First-principles data

## a free-standing (-111) film of 6 cation layers cut from monoclinic (P21/c) HfO2, bare, doped with 2 In for Hf and 1 O vacancy per 44 Å² cell, dopants in the second cation layer
PBEsol on r2SCAN+rVV10 geometries results
remark: not checked against measurements
solution energy (taking up bixbyite In2O3 and giving off monoclinic HfO2): 0.967 eV per In
change on doping in the vacuum-level step (face near the dopants minus far face): 0.07 eV

## the gas-phase dissociative electron attachment e⁻ + SiCl3 → SiCl2 + Cl⁻
CCSD(T)//ωB97X-D3(BJ) results
remark: not checked against measurements
thermochemical threshold energy at 0 K: -0.75 eV

## dipalladium silicide (Pd$_2$Si) in P$\bar{6}$2m, disorder due to antisite defects, degree of long-range order η = 0.50, 1 for perfect order, 0 for a random alloy
r2SCAN on PBEsol geometries results
remark: the lattice partly rebuilt itself on relaxing; a cell changed shape, which a film might not allow
density of states at the Fermi level: 0.31 states/(eV atom)
energy above the perfect crystal: 0.199 eV/atom

## amorphous In-Ga-O with In:Ga = 3:1, O atom (bonded to 4 In; 3.17 Å from the defect) at interstitial H (charge +1; as a hydroxyl; nearest metals In at 2.5 Å, In at 2.6 Å, In at 2.8 Å, In at 2.9 Å and In at 2.9 Å)
DFT (r2SCAN) results
remark: such values missed their lab check; a learned potential made the glass
quadrupole coupling C_Q of ¹⁷O: -0.92 MHz
field-gradient asymmetry η: 0.57